Simulation summary

compound & symmetry & theory & formation energy per atom [eV/atom] \\
\hline
intermetallic CaY$_{3}$Ir & P2$_{1}$/m & r2SCAN meta-GGA & -0.43 \\
Pt2NbAl & P63/mmc & r2SCAN meta-GGA & -0.86 \\
RbH$_{2}$BrF$_{8}$ & C2/m & r2SCAN meta-GGA & -1.57 \\
niobium zinc nitride (Nb$_{3}$Zn$_{2}$N) & P4$_{1}$32 & r2SCAN meta-GGA & -0.67 \\
intermetallic CaLaMg$_{4}$Pt$_{2}$ & Amm2 & r2SCAN meta-GGA & -0.71 \\
Ti4CuSnC2 & P-6m2 & r2SCAN meta-GGA & -0.62 \\
Sc$_{6}$CP$_{2}$Se$_{3}$ & C2/m & r2SCAN meta-GGA & -1.68 \\
BaPdSb & P63/mmc & r2SCAN+rVV10 & -1.02 \\